With DFT (PBEsol), we obtain for the (10-10) face of PbSnPo2 (space group R-3m, rhombohedral) (film thickness 8.0 Å) a theoretical smallest direct gap of 0.500 eV.

Calculations on the (10-10) face of Y3Rh2Au3 (space group P-62m, hexagonal) (film thickness 18.5 Å) with HISS (remark: doubtful: it includes the strain energy of another functional's geometry) yield a surface energy of 1.50 J/m2.